PdAg8 in I4/mmm, (110) surface, 12.1 Å film by MVS => density of states within about 0.2 eV of the Fermi energy 0.233 states/eV per atom
BRh6Ti2 in No. 225, (111) slab, 13.5 Å thin film by hybrid DFT (HSE06) => density of states within about 0.2 eV of the Fermi energy 0.589 states/eV per atom
NbMoN in P4/nmm, (110) surface, 8.7 Å film by hybrid DFT (HSE06) => density of states within about 0.2 eV of the Fermi energy 0.331 states/eV per atom
ScZrN2 in P4/mmm, (110) surface, 6.8 Å film by DFT (LDA) => density of states within about 0.2 eV of the Fermi energy 0.212 states/eV per atom
Ti3W4 in No. 42, (100) slab, 7.9 Å thin film by HISS => density of states within about 0.2 eV of the Fermi energy 0.677 states/eV per atom
Ru4Ti5Zn in No. 123 by r2SCAN+rVV10 => density of states within about 0.2 eV of the Fermi energy 0.264 states/eV per atom
MgZn2Zr, slab model of the (110) surface, ~9 Å thick, outermost Mg replaced by In by DFT (r2SCAN) => density of states within about 0.2 eV of the Fermi energy 0.595 states/eV per atom
Fe3Ge2 in R-3m, (10-11) surface, 8.3 Å film by DFT (PBEsol) => density of states within about 0.2 eV of the Fermi energy 0.699 states/eV per atom, spin polarization near EF -3.67 %, largest local magnetic moment (spin contribution) 2.150 μB
AgAuSc, slab model of the (110) surface, thickness: approx. 7 Å by AM05 => density of states within about 0.2 eV of the Fermi energy 0.722 states/eV per atom
CoIn2, slab model of the (101) surface, ~8 Å thick, outermost Co replaced by Fe by DFT (r2SCAN) (remark: doubtful: the cells may be in different spin or electronic states, so their differences needn't come from the stated change) => density of states within about 0.2 eV of the Fermi energy 0.581 states/eV per atom
Au3Pd4Ti4 in No. 139, (001) slab, 15.7 Å thin film by DFT (LDA) => density of states within about 0.2 eV of the Fermi energy 1.010 states/eV per atom
Cu3F2O2 in No. 14, (010) slab, 6.0 Å thin film by DFT (PBEsol) => density of states within about 0.2 eV of the Fermi energy 0.502 states/eV per atom, spin polarization near EF -59.26 %
TaRu2Ge in I4/mmm, (100) surface, 10.3 Å film by hybrid DFT (HSE06) => density of states within about 0.2 eV of the Fermi energy 0.530 states/eV per atom
Co2PtTe6 in No. 162 by DFT (PBEsol) => density of states within about 0.2 eV of the Fermi energy 0.500 states/eV per atom
La3FeAu in C2/m, (010) surface, 5.7 Å film by HISS => density of states within about 0.2 eV of the Fermi energy 0.701 states/eV per atom, spin polarization near EF -2.09 %, largest local magnetic moment (spin contribution) 1.875 μB
C2Hf4N3Zr in No. 12, (100) slab, 9.3 Å thin film by DFT (PBEsol) => density of states within about 0.2 eV of the Fermi energy 0.362 states/eV per atom
AgZr5 in No. 123, (101) slab, 12.2 Å thin film by HISS => density of states within about 0.2 eV of the Fermi energy 0.786 states/eV per atom
Au2Ga2Zn in No. 164, (0001) slab, 15.8 Å thin film by DFT (PBEsol) => density of states within about 0.2 eV of the Fermi energy 0.331 states/eV per atom
Ge3Se4 in No. 12 by DFT (r2SCAN) => density of states within about 0.2 eV of the Fermi energy 0.344 states/eV per atom
Cu2GaMn in No. 225, (110) slab, 6.2 Å thin film by BEEF-vdW => density of states within about 0.2 eV of the Fermi energy 0.437 states/eV per atom, largest local magnetic moment (spin contribution) 3.800 μB
MnNi2Zn in Fm-3m by DFT (LDA) => density of states within about 0.2 eV of the Fermi energy 0.723 states/eV per atom, average Fermi velocity 3.788 10⁵ m/s, spin polarization near EF -35.74 %, largest local magnetic moment (spin contribution) 3.121 μB
LaPdSb2 in No. 129, (100) slab, 9.0 Å thin film by HISS+SOC => density of states within about 0.2 eV of the Fermi energy 0.507 states/eV per atom
Ti2NbAl5 in I4/mmm, (100) surface, 9.8 Å film by hybrid DFT (HSE06) => density of states within about 0.2 eV of the Fermi energy 0.434 states/eV per atom
Cr3Si4 in I4/mmm, (110) surface, 6.4 Å film by DFT (r2SCAN) => density of states within about 0.2 eV of the Fermi energy 0.472 states/eV per atom
Hf2NiP in P21/m, (010) surface, 7.1 Å film by MS0 => density of states within about 0.2 eV of the Fermi energy 0.778 states/eV per atom
Cu2Pt3W in No. 123, (101) slab, 5.4 Å thin film by DFT (r2SCAN) => density of states within about 0.2 eV of the Fermi energy 0.688 states/eV per atom
AuInPd3 in No. 63, (100) slab, 9.2 Å thin film by DFT (PBEsol) => density of states within about 0.2 eV of the Fermi energy 0.598 states/eV per atom
AgAu2SrZn2 in No. 164, (10-10) slab, 7.7 Å thin film by r2SCAN+SOC => density of states within about 0.2 eV of the Fermi energy 0.353 states/eV per atom
BrCuO2 in No. 166, (11-20) slab, 7.9 Å thin film by hybrid DFT (HSE06) => density of states within about 0.2 eV of the Fermi energy 0.199 states/eV per atom, spin polarization near EF 7.34 %, largest local magnetic moment (spin contribution) 0.940 μB
AgAlCu2 in No. 59, (001) slab, 14.0 Å thin film by GAM => density of states within about 0.2 eV of the Fermi energy 0.283 states/eV per atom
Sc2Y3 in No. 15, (001) slab, 8.3 Å thin film by HISS => density of states within about 0.2 eV of the Fermi energy 1.481 states/eV per atom
BCU in No. 63, (100) slab, 7.2 Å thin film by DFT (r2SCAN) => density of states within about 0.2 eV of the Fermi energy 1.236 states/eV per atom